DFT results

| crystal | system | method | remark | result |
|---|---|---|---|---|
| the aqueous equilibrium [Zr(OH)4(H2O)2] + C7H5NO4 ⇌ [Zr(C7H3NO4)(OH)2(H2O)2] + 2 H2O | ligand, in any protonation state: dipicolinate | r2SCAN-D4/SMD//B3LYP-D4 with no outer waters | not checked against measurements, and ωB97M-V/SMD's mean absolute error on binding constants is 9.3 log units | log_10 K (25 °C) 18.0 |
| layered hexagonal AlN co-doped with 8.33 cat% Zn and 8.33 cat% Ti, held flat | Al$_{40}$Zn$_{4}$Ti$_{4}$N$_{48}$ SQS supercell, one configuration, coherent with wurtzite (0001) at -1% biaxial strain | r2SCAN+rVV10 | not checked against measurements | relative energy with respect to the wurtzite film 430.2 meV per formula unit |
| Al(CH3CH(CH2)CH3)F adsorbed on Al-terminated NiAl(100) | - | rev-vdW-DF2 | - | net Bader charge of the adsorbate -0.53 e; work function change upon adsorption at one adsorbate per 1.0 nm² -0.01 eV; ω$_{max}$ of the adsorbate (harmonic) 2998 1/cm |
| amorphous indium gallium zinc oxide with an atomic ratio of In:Ga:Zn = 1:4:1 | O atom (bonded to 1 In, 2 Ga and 1 Zn; 2.41 Å from the defect) at an O vacancy holding one H (charge +1; as H on metal; the missing O was bonded to 1 In, 1 Ga and 1 Zn; nearest metals Ga at 2.1 Å, Zn at 2.1 Å, In at 2.7 Å, Ga at 2.7 Å and Zn at 3.1 Å) | HSE06 on r2SCAN geometries | such values missed their lab check; a learned potential made the glass | ¹⁷O C_Q -1.60 MHz |